Task: estimate the optB88-vdW//r2SCAN+rVV10 result for the reaction [C2H6N]* + MoO2Cl2 → Cl* + [C2H6N]MoO2Cl at a full inhibitor layer of (dimethylamino)trimethylsilane (bound by SiMe3(NMe2) + F* → C2H6N* + SiC3H9F; 2.5 per nm²), less one molecule per cell, on non-crystalline HfO2 with an areal fluorine density of 6.7 atoms nm⁻² (1.19 nm² cell) (remark: not checked against measurements; one patch of a glass that a learned potential made; the slab has a lower form).
Answer: transition-state energy relative to the separated reactants 0.90 eV and surface reaction barrier starting from the adsorbed state 2.19 eV